Calculated properties

1. InGaAl4N6 [Cm, #8]: PBE calculated band gap 2.63 eV